Computed values

HSE06 hybrid DFT predicts that hexagonal YNb₂B₆(101̄0) surface in #191 (9.4 Å film) has a calculated band gap of 0.00 eV.

r2SCAN meta-GGA predicts that a neutral Cu-on-Pd antisite (next to 4 Cu and 8 Pd) in NbPd6Cu in P4/mmm (32-atom cell) has a near-Fermi-level density of states (DOS, window half-width ≈ 0.4 eV) of 0.650 states/eV per atom.

r²SCAN+rVV10 predicts that trigonal LiRaFeF₆(112̄0) surface in #149 (8.0 Å film) has a calculated band gap of 2.36 eV.

DFT (PBEsol) predicts that monoclinic Zr₂CoGe(110) surface in #11 (9.0 Å film) has a calculated band gap of 0.00 eV.